DFT results

| Formula | Space group | System | Method | Remark | Result |
|---|---|---|---|---|---|
| InCuPdHf | F-43m | +4.5% biaxial strain in the (110) plane | hybrid DFT (HSE06) | - | lowest zone-center optical phonon frequency (negative if imaginary) 70.14 cm-1 |
| Ca2CuPtN | P4/mmm | - | PET-OMat-S (machine-learned potential) | - | lowest zone-center optical phonon frequency (negative if imaginary) 35.62 cm-1 |
| CdCa2Te2S | Immm | on the lattice of Ca2MgTe2S | DFT (PBEsol) | - | lowest zone-center optical phonon frequency (negative if imaginary) -76.27 cm-1; relative permittivity ε_r (electronic contribution, averaged over directions) 7.953; isotropically averaged refractive index n(λ → ∞) 2.820 |
| Li6AsBi | P-6m2 | - | PET-OMat-S (machine-learned potential) | - | lowest zone-center optical phonon frequency (negative if imaginary) 57.58 cm-1 |
| IrC | P6_3/mmc | on the lattice of IrB | DFT (r2SCAN) | - | lowest zone-center optical phonon frequency (negative if imaginary) -839.0 cm-1 |
| AlCu2Co2 | I4/mmm | - | DFT (PBEsol) | - | lowest zone-center optical phonon frequency (negative if imaginary) 170.7 cm-1 |
| Pb3SrS4 | Cmmm | - | DFT (r2SCAN) | - | lowest zone-center optical phonon frequency (negative if imaginary) 27.61 cm-1 |
| Mg2Zr2Al | I4/mmm | - | DFT (r2SCAN) | - | lowest zone-center optical phonon frequency (negative if imaginary) 105.2 cm-1 |
| ZnAg2 | I4/mmm | - | MACE-MPA-0 (machine-learned potential) | - | lowest zone-center optical phonon frequency (negative if imaginary) 89.15 cm-1 |
| HfSiC2 | P6_3mc | at 10 GPa | DFT (PBEsol) | - | lowest zone-center optical phonon frequency (negative if imaginary) 33.51 cm-1 |
| CuAl2Se3I | Cm | - | DFT (r2SCAN) | - | lowest zone-center optical phonon frequency (negative if imaginary) 41.03 cm-1; relative permittivity ε_r (electronic contribution, averaged over directions) 5.791; isotropically averaged refractive index n(λ → ∞) 2.406 |
| NiCoLaB2 | I-4m2 | - | DFT (PBEsol) | - | lowest zone-center optical phonon frequency (negative if imaginary) 124.8 cm-1; 300 K lattice-scattering resistivity in the basal plane 20.28 uOhm cm; c-axis electron-phonon resistivity at 300 K 11.14 uOhm cm; electron-phonon coupling parameter 0.249; electron mean free path at 300 K 9.145 nm |
| Sc4P3S | Cmmm | - | DFT (r2SCAN) | - | lowest zone-center optical phonon frequency (negative if imaginary) 151.0 cm-1 |
| RbCdP | P63/mmc | - | DFT (PBEsol) | - | lowest zone-center optical phonon frequency (negative if imaginary) 44.55 cm-1 |
| NbMo3 | Immm | - | DFT (r2SCAN) | - | lowest zone-center optical phonon frequency (negative if imaginary) 176.2 cm-1; electron-phonon coupling parameter 0.276; electron mean free path at 300 K 18.10 nm |
| TiAuIn2 | P4/mmm | - | SevenNet-0 (machine-learned potential) | - | lowest zone-center optical phonon frequency (negative if imaginary) 33.39 cm-1 |
| InYF4 | C2/c | - | DFT (r2SCAN) | - | lowest zone-center optical phonon frequency (negative if imaginary) 38.40 cm-1; relative permittivity ε_r (electronic contribution, averaged over directions) 2.836; isotropically averaged refractive index n(λ → ∞) 1.684 |
| ZrTi4N4 | I4/m | -4.5% biaxial strain in the (001) plane | DFT (r2SCAN) | - | lowest zone-center optical phonon frequency (negative if imaginary) 212.3 cm-1 |
| Sc2B | P-3m1 | - | optPBE-vdW | - | lowest zone-center optical phonon frequency (negative if imaginary) 184.8 cm-1 |
| ordered Ca2PCl0.5I0.5 | R-3m | - | DFT (r2SCAN) | - | lowest zone-center optical phonon frequency (negative if imaginary) 52.61 cm-1; relative permittivity ε_r (electronic contribution, averaged over directions) 5.158; isotropically averaged refractive index n(λ → ∞) 2.271; optical anisotropy Δn (n_e − n_o) -0.145 |
| FeLuSr2O6 | Fm-3m | - | DFT (r2SCAN) | not the ground state | lowest zone-center optical phonon frequency (negative if imaginary) -109.0 cm-1 |
| AgNiCo | I4mm | - | EAM (force field) | - | lowest zone-center optical phonon frequency (negative if imaginary) 116.6 cm-1 |
| AlMnTe | F-43m | on the lattice of MnRhTe | DFT (r2SCAN) | - | lowest zone-center optical phonon frequency (negative if imaginary) 88.52 cm-1 |
| MgZn4Se5 | I-4m2 | - | DFT (r2SCAN) | - | lowest zone-center optical phonon frequency (negative if imaginary) 49.15 cm-1; relative permittivity ε_r (electronic contribution, averaged over directions) 5.893; isotropically averaged refractive index n(λ → ∞) 2.428; optical anisotropy Δn (n_e − n_o) -0.027 |
| Mn2CuAs2O8 | P-1 | - | DFT (PBEsol) | - | lowest zone-center optical phonon frequency (negative if imaginary) 91.41 cm-1 |
| ordered PbS0.25Se0.25Te0.5 | R3m | - | MACE-MPA-0 (machine-learned potential) | - | lowest zone-center optical phonon frequency (negative if imaginary) 25.58 cm-1 |
| Ni2Al | I4/mmm | - | hybrid DFT (HSE06) | - | lowest zone-center optical phonon frequency (negative if imaginary) 195.4 cm-1 |
| SrLiSb | P4/nmm | - | DFT-LDA | - | lowest zone-center optical phonon frequency (negative if imaginary) 75.64 cm-1 |
| ordered In2As0.5P0.5Bi | I-4 | +1.5% biaxial strain in the (001) plane | PET-MAD-S 1.6 (machine-learned potential) | - | lowest zone-center optical phonon frequency (negative if imaginary) 36.62 cm-1 |
| ordered Mg0.25Hg0.75Se0.25Te0.5S0.25 | Pm | - | DFT (r2SCAN) | - | lowest zone-center optical phonon frequency (negative if imaginary) 15.68 cm-1 |
| In2O3 | C2/m | +3% uniaxial strain along [100] | DFT (PBEsol) | - | lowest zone-center optical phonon frequency (negative if imaginary) 64.23 cm-1 |
| L12 YAl3 | - | - | HSE12 | - | lowest zone-center optical phonon frequency (negative if imaginary) 182.1 cm-1 |